First-principles data

The band of the symmetric Si-C stretch of CH3 bonded to Si (mixed with the symmetric Si-O stretch of O bonded to two Si; one mode per cell) at the reacting site after the step O-H* + SiMe3(NMe2) → O-SiMe3* + HNMe2 on α-quartz SiO2(10-10) with 7.6 vicinal silanols per nm² (1.3 nm² per periodic cell) was studied in DFT-PBEsol (remark: not checked against measurements; the product may have lower forms; less sure, as it couples to atoms that were held), where its infrared intensity (per cell, field normal to the surface) equals 2.4 km/mol.